amorphous Si₃Te₅S₂ / r²SCAN (remark: a learned potential made the glass) / zero-frequency dielectric constant: 9.11
amorphous B–Y–Si–P–O (14.6 at.% B, 11.2 at.% Y, 9.7 at.% Si, 1.9 at.% P and 62.7 at.% O) / r2SCAN with HSE06's shift (remark: a learned potential made the glass) / theoretical band gap energy by the Tauc method: 6.82 eV / RI at 633 nm: 1.683
amorphous Zn–Ga–W–Si–O (20.2 at.% Zn, 8.2 at.% Ga, 7.8 at.% W, 2.7 at.% Si and 61.2 at.% O) / r2SCAN+rVV10 (remark: a learned potential made the glass) / dens.: 5.482 g/cc / Young's modulus E: 64.4 GPa / average cation coordination: 4.42 / avg. bond length: 1.905 Å / ΔEf: -1.98 eV atom⁻¹
amorphous BN:H (45 at.% B, 35 at.% N and 20 at.% H, 2.505 g/cm3) / r²SCAN (remark: a learned potential made the glass) / zero-frequency dielectric constant: 8.58